Crystal  Space group  Case  Functional  Typical Pd–Pd nearest-neighbor distance [Å]  Typical distance d(Pd–Ru) to the closest Ru atom [Å]  Typical distance d(Pd–Al) to the closest Al atom [Å]  Typical Ru–Ru nearest-neighbor distance [Å]  Typical distance d(Ru–Al) to the closest Al atom [Å]  Typical Al–Al nearest-neighbor distance [Å]
RuAl  Pm-3m, cubic  randomly placed Pd atoms on Ru sites, c = 2.8/100 per lattice site, or 6% relative to Ru sites only  DFT (PBEsol)  4.67  2.94  2.61  2.97  2.56  2.94